Calculated properties

Compound & Space group & Theory & Result \\
\hline
Ba$_2$PdZn$_3$Sn$_4$ & P-4m2 & r2SCAN & Ba 5p orbital occupancy per atom 6.0; barium 5p band centre (filled states only, Fermi level at zero) -13.67 eV; Pd 4d orbital occupancy per atom 9.5; palladium 4d band centre (filled states only, Fermi level at zero) -2.85 eV; Zn 3d orbital occupancy per atom 10; zinc 3d band centre (filled states only, Fermi level at zero) -7.54 eV \\
Y$_2$Rh$_7$P$_4$ & Pmn2$_1$ & r2SCAN & Y 4d orbital occupancy per atom 2.1; yttrium 4d band centre (filled states only, Fermi level at zero) -2.99 eV; Rh 4d orbital occupancy per atom 8.3; rhodium 4d band centre (filled states only, Fermi level at zero) -3.07 eV; P 3p orbital occupancy per atom 3.5; phosphorus 3p band centre (filled states only, Fermi level at zero) -5.17 eV \\
Zn$_2$AuGaTe$_4$ & I-42m & r2SCAN+rVV10 & Ga 4p orbital occupancy per atom 1.9; Te 5s orbital occupancy per atom 1.8; normalized first moment of the occupied Te 5s projected density of states about the VBM -11.61 eV; Te 5p orbital occupancy per atom 4.7; normalized first moment of the occupied Te 5p projected density of states about the VBM -3.01 eV \\
Sr$_2$PdCu$_3$Sb$_4$ & P-4m2 & r2SCAN & Pd 4d orbital occupancy per atom 9.5; palladium 4d band centre (filled states only, Fermi level at zero) -3.09 eV; Cu 3d orbital occupancy per atom 9.8; copper 3d band centre (filled states only, Fermi level at zero) -3.28 eV; Sb 5s orbital occupancy per atom 1.7; antimony 5s band centre (filled states only, Fermi level at zero) -9.64 eV \\
Zr$_3$Ni$_3$PdAs$_4$ & Pm & r2SCAN & As 4s orbital occupancy per atom 1.6; arsenic 4s band centre (filled states only, Fermi level at zero) -12.11 eV; As 4p orbital occupancy per atom 3.8; arsenic 4p band centre (filled states only, Fermi level at zero) -4.27 eV \\
La$_3$Ru$_2$Ga$_4$ & C2/m & r2SCAN & Ga 4s orbital occupancy per atom 1.1; gallium 4s band centre (filled states only, Fermi level at zero) -6.38 eV; Ga 4p orbital occupancy per atom 2.0; gallium 4p band centre (filled states only, Fermi level at zero) -2.14 eV \\
BaSiS3 & C2/c & r2SCAN+rVV10 & Ba 5p orbital occupancy per atom 6.0; normalized first moment of the occupied Ba 5p projected density of states about the VBM -11.75 eV; Si 3p orbital occupancy per atom 2.2; S 3p orbital occupancy per atom 4.9; normalized first moment of the occupied S 3p projected density of states about the VBM -1.92 eV \\
CeAc$_2$CrO$_6$ & Fm-3m & r2SCAN+U & Ac 6d orbital occupancy per atom 1.0; actinium 6d band centre (filled states only, Fermi level at zero) -5.81 eV; Ac 5f orbital occupancy per atom 0.3; actinium 5f band centre (filled states only, Fermi level at zero) -5.37 eV; O 2p orbital occupancy per atom 4.8; oxygen 2p band centre (filled states only, Fermi level at zero) -5.48 eV \\
Ba$_2$PuNbO$_6$ & C2/m & r2SCAN+U & Nb 4d orbital occupancy per atom 2.5; normalized first moment of the occupied Nb 4d projected density of states about the VBM -5.46 eV; O 2p orbital occupancy per atom 4.9; normalized first moment of the occupied O 2p projected density of states about the VBM -3.99 eV \\
LiTl$_2$AsI$_6$ & R3 & r2SCAN+rVV10 & Tl 6s orbital occupancy per atom 2.0; normalized first moment of the occupied Tl 6s projected density of states about the VBM -4.13 eV; Tl 6p orbital occupancy per atom 0.9; As 4s orbital occupancy per atom 2.0; normalized first moment of the occupied As 4s projected density of states about the VBM -10.27 eV; As 4p orbital occupancy per atom 2.7 \\
TiMo$_2$Se$_4$S$_2$ & P3m1 & r2SCAN+rVV10 & Ti 3d orbital occupancy per atom 2.7; Mo 4d orbital occupancy per atom 5.2; molybdenum 4d band centre (filled states only, Fermi level at zero) -2.82 eV; Se 4p orbital occupancy per atom 4.2; selenium 4p band centre (filled states only, Fermi level at zero) -3.32 eV; S 3p orbital occupancy per atom 4.5 \\
elpasolite K$_2$NaFeF$_6$ & - & r2SCAN+U & K 3p orbital occupancy per atom 6.0; normalized first moment of the occupied K 3p projected density of states about the VBM -10.44 eV; Fe 3d orbital occupancy per atom 5.5; normalized first moment of the occupied Fe 3d projected density of states about the VBM -4.96 eV; F 2p orbital occupancy per atom 5.8; normalized first moment of the occupied F 2p projected density of states about the VBM -2.01 eV \\
Lu2Rh3Cd & P-3m1 & r2SCAN & Cd 4d orbital occupancy per atom 9.9; cadmium 4d band centre (filled states only, Fermi level at zero) -8.77 eV \\
Al3Ge & Pm-3m & r2SCAN & Al 3p orbital occupancy per atom 1.9; aluminum 3p band centre (filled states only, Fermi level at zero) -4.94 eV; Ge 4s orbital occupancy per atom 1.5; germanium 4s band centre (filled states only, Fermi level at zero) -7.84 eV; Ge 4p orbital occupancy per atom 2.7; germanium 4p band centre (filled states only, Fermi level at zero) -4.42 eV \\
Sc$_3$Ga$_4$Al$_2$ & C2/m & r2SCAN & Al 3p orbital occupancy per atom 2.2; aluminum 3p band centre (filled states only, Fermi level at zero) -3.72 eV \\
Na$_2$SrZn$_2$S$_4$ & C2/m & r2SCAN & Zn 3d orbital occupancy per atom 10; normalized first moment of the occupied Zn 3d projected density of states about the VBM -6.10 eV; S 3p orbital occupancy per atom 5.3; normalized first moment of the occupied S 3p projected density of states about the VBM -1.71 eV \\
Ti12InSn3 & Pmmm & r2SCAN & Ti 3d orbital occupancy per atom 2.9; titanium 3d band centre (filled states only, Fermi level at zero) -1.32 eV; In 5s orbital occupancy per atom 1.2; indium 5s band centre (filled states only, Fermi level at zero) -6.37 eV; In 5p orbital occupancy per atom 2.9; indium 5p band centre (filled states only, Fermi level at zero) -2.29 eV \\
Ti$_3$CrMn$_4$ & P4/mmm & r2SCAN & Ti 3d orbital occupancy per atom 3.0; titanium 3d band centre (filled states only, Fermi level at zero) -1.73 eV; Cr 3d orbital occupancy per atom 5.0; chromium 3d band centre (filled states only, Fermi level at zero) -2.75 eV; Mn 3d orbital occupancy per atom 5.8; manganese 3d band centre (filled states only, Fermi level at zero) -2.21 eV \\
Na$_2$YPuO$_4$ & P2/m & r2SCAN+U & Y 4d orbital occupancy per atom 1.2; normalized first moment of the occupied Y 4d projected density of states about the VBM -4.46 eV; Pu 6d orbital occupancy per atom 1.3; normalized first moment of the occupied Pu 6d projected density of states about the VBM -4.59 eV; Pu 5f orbital occupancy per atom 5.3; normalized first moment of the occupied Pu 5f projected density of states about the VBM -0.74 eV \\
monoclinic Tl2US3 & P21/m, no. 11 & r2SCAN+rVV10 & S 3p orbital occupancy per atom 4.5; normalized first moment of the occupied S 3p projected density of states about the VBM -2.89 eV \\
LaBi$_2$F$_{11}$ & Ibam & r2SCAN & La 5d orbital occupancy per atom 0.8; lanthanum 5d band centre (filled states only, Fermi level at zero) -3.85 eV; La 4f orbital occupancy per atom 0.2; lanthanum 4f band centre (filled states only, Fermi level at zero) -3.15 eV; Bi 6s orbital occupancy per atom 1.4; bismuth 6s band centre (filled states only, Fermi level at zero) -8.11 eV \\
YAuSi & P6$_3$/mmc & r2SCAN & Y 4d orbital occupancy per atom 2.0; yttrium 4d band centre (filled states only, Fermi level at zero) -2.82 eV; Au 5d orbital occupancy per atom 9.5; gold 5d band centre (filled states only, Fermi level at zero) -5.72 eV; Si 3p orbital occupancy per atom 3.4; silicon 3p band centre (filled states only, Fermi level at zero) -2.98 eV \\
Y$_5$Zn$_2$Bi & I4/mcm & r2SCAN & Bi 6p orbital occupancy per atom 3.8; bismuth 6p band centre (filled states only, Fermi level at zero) -3.08 eV \\
C16H6N4O4 & P21 & r2SCAN+rVV10 & N 2p orbital occupancy per atom 2.6; normalized first moment of the occupied N 2p projected density of states about the VBM -4.71 eV \\